First-principles data

SnAg3Br2F6 (C2/m, No. 12) / r²SCAN / site moments (Br) 0.11 μB
RhMn2Na2O6 (C2/m, No. 12) / r2SCAN+U / site moments (Mn) 3.17 μB / site moments (Rh) -0.08 μB
FeRu2(CO)6Cl6·2H2O (P21/c, No. 14) / r2SCAN+U+rVV10 / site moments (Fe) 3.46 μB
Sn2PuInCl8 (P-1, No. 2) / r2SCAN+rVV10 / site moments (Pu) 4.72 μB